Calculated properties

According to r2SCAN, NaLiBa2H6 (P4/mmm, no. 123) has a computed least direct gap of 2.99 eV.

At the HSEsol level, Mg2ZnP2 (P3m1, no. 156) shows a computed least direct gap of 2.14 eV, a density of 3.25 g/cm³ and an energy above competing phases of 8 meV/atom.

According to r2SCAN, Rb3Li2CrTe4 (P21/m, no. 11) has a computed least direct gap of 0.46 eV.

At the HSE06 level, cubic rubidium hexafluorogermanate shows a computed least direct gap of 8.64 eV, a density of 3.64 g/cm³ and an energy above competing phases of -66 meV/atom.

At the r²SCAN+rVV10 level, Cs4MnS4 (Immm, no. 71) shows a computed least direct gap of 1.84 eV.

According to r²SCAN+U, CrV2O5 (Cc, no. 9) has a computed least direct gap of 0.58 eV.

At the HSE06 level, KBa(CO3)F (P-6m2, no. 187) shows a computed least direct gap of 5.68 eV.

At the HSE06 level, NaP2N3H2 (P31m, no. 157) shows a computed least direct gap of 5.86 eV, a density of 1.96 g/cm³ and an energy above competing phases of 46 meV/atom.

According to HSE06, KTaBr6 (F-43m) has a computed least direct gap of 2.73 eV.

At the r²SCAN+U level, SrCaMnO4 (I4mm) shows a computed least direct gap of 1.30 eV.

According to r2SCAN, Li2RuF6 (P42/mnm, no. 136) has a computed least direct gap of 0.81 eV.

According to HSE06, NaLiLu2O4 (I-4m2, no. 119) has a computed least direct gap of 5.71 eV, a density of 7.41 g/cm³ and an energy above competing phases of 24 meV/atom.

According to r²SCAN+rVV10, La2OCl4 (P21/m) has a computed least direct gap of 4.09 eV.

At the HSE06 level, Na2AuAs (P3121, no. 152) shows a computed least direct gap of 1.65 eV.

At the r2SCAN level, CoGeO3(OH) (Pm, no. 6) (spin-restricted) shows a computed least direct gap of 1.39 eV.

At the HSE06 level, Sillén-type BaBiO2Br (Cmcm, no. 63) shows a computed least direct gap of 4.28 eV.

At the PBE level, RbCrF3 (I4/mcm, no. 140) shows a computed least direct gap of 1.33 eV.

At the HSE06 level, lutetium oxyfluoride (LuOF) (P4/nmm, no. 129) shows a computed least direct gap of 6.49 eV.

According to HSE06, zircon-type tantalum borate has a computed least direct gap of 5.29 eV.

At the r²SCAN+U level, NaNiInF6 (P321, no. 150) shows a computed least direct gap of 4.67 eV.

According to r²SCAN+U, iron tetrafluoride (FeF4) (I4/mmm, no. 139) has a computed least direct gap of 1.65 eV.

At the HSE06 level, Tl2CoFeTe4 (I-42m, no. 121) shows a computed least direct gap of 0.21 eV.

According to HSE06, tungsten trifluoride (WF3) (Pm-3m, no. 221) has a computed least direct gap of 3.88 eV and a density of 5.81 g/cm³.

According to HSE06, Cu2ZnCl4 (I-4, no. 82) has a computed least direct gap of 3.21 eV.

According to HSE06, lithium orthotitanate (Li4TiO4) (P-421c, no. 114) has a computed least direct gap of 6.49 eV.

According to PBE, Pb2TeO5 (C2/c, no. 15) has a computed least direct gap of 2.24 eV.

At the r²SCAN+rVV10 level, ScTi3N5 (Cm, no. 8) shows a computed least direct gap of 1.04 eV.

At the HSE06 level, LiLuBr4 (P2/c, no. 13) shows a computed least direct gap of 5.27 eV.

According to HSE06, Pb2BeF6 (P-3m1, no. 164) has a computed least direct gap of 6.43 eV, a density of 7.97 g/cm³ and an energy above competing phases of 168 meV/atom.

According to r²SCANh, Cs2NbOBr5 (I4mm, no. 107) has a computed least direct gap of 2.43 eV, a density of 4.09 g/cm³ and an energy above competing phases of -11 meV/atom.

According to r²SCAN+rVV10, LiLuSe2 (R-3m, no. 166) has a computed least direct gap of 3.31 eV.

At the HSE06 level, RbBaI3 (Cmcm, no. 63) shows a computed least direct gap of 4.82 eV.